First-principles data

compound	system	method	remark	isotropic hyperfine interaction with the indium-115 nucleus [MHz]	¹¹⁵In hyperfine coupling tensor principal component (smallest in magnitude) [MHz]	principal hyperfine parameter A<sub>ii</sub> of ¹¹⁵In (second largest in magnitude) [MHz]	¹¹⁵In hyperfine coupling tensor principal component (largest in magnitude) [MHz]
a-InGaZnO<sub>4</sub> at a low density of 4.75 g/cm³	In atom (neighbours O at 2.08, 2.09 and 2.16 Å; nearest metal Ga at 3.32 Å; 2.11 Å from the defect) with the most spin in its sphere at an O vacancy (charge +1; the missing O was bonded to 2 In and 1 Zn; nearest metals In at 2.1 Å, Zn at 2.5 Å, In at 2.5 Å, Ga at 3.1 Å and Ga at 3.6 Å)	HSE06 on r²SCAN geometries	not checked against measurements; a learned potential made the glass; this method's Ga and In couplings were 30 to 70% too small in two measured radicals; the isotropic part lacks core polarization; this form is never the stable one in HSE06	5412	5313	5317	5606